With PBEsol+SOC, we obtain for LaPtAs in P-6m2, no. 187 an E_f of -1.28 eV atom⁻¹. With GAM, we obtain for PtNi in R-3m, no. 166 a magnetic moment per atom of 0.54 μB/atom. Experimentally, PtNi (disordered, Fm-3m) has a saturation moment per atom of 0.25 μB (disordered, vibrating sample magnetometer). With DD-r2SCANH, we obtain for Ti2S4Br3Cl in P1 (on the lattice of Hf2S4Br3Cl) a theoretical E_g^dir of 2.424 eV. Calculations on InGa2As2Sb in Cm, no. 8 with r2SCAN meta-GGA yield a theoretical electronic band gap of 0.00 eV. Calculations on Mg2YAg3 in P4/mmm, no. 123 with OFR2 yield an E_f of -0.22 eV atom⁻¹. With DFT (PBEsol), we obtain for Ag2CdO4 in I41/a, no. 88 a C33 of 203.9 GPa, a C44 of 43.66 GPa, a ν (Hill average) of 0.338, a longitudinal acoustic velocity (polycrystalline average) of 4.832 km/s, a speed of sound (shear waves, polycrystal) of 2.390 km/s and a Debye temperature derived from elastic moduli of 346.6 K. Calculations on MgY4Se7 in Cm, no. 8 with evGW0@PBEsol yield a theoretical E_g^dir of 2.178 eV. Calculations on LaRu2B2 in I4/mmm with HSE06 hybrid DFT yield an atomic volume of 16.0 Å³ per atom.